Calculated properties

At the r2SCAN+rVV10 level, the band of the antisymmetric N-C stretch of CH3 bonded to N (mixed with the rock of CH3 bonded to N; 3 modes per cell) at the reacting site before the step O-Mo(NMe2)3* → O-MoH(NMe2)2* + MeN=CH2 (earlier: Mo(NMe2)4 binds at O-H and loses NMe2 as HNMe2) on α-cristobalite SiO₂(101) surface with 4.9 single silanol groups per nm² (lateral cell size 1.6 nm²) (remark: such values missed their lab check in r2SCAN+rVV10) shows a harmonic wavenumber of the band's lowest mode of 1151 cm-1 and a harmonic wavenumber of the band's highest mode of 1176 cm-1.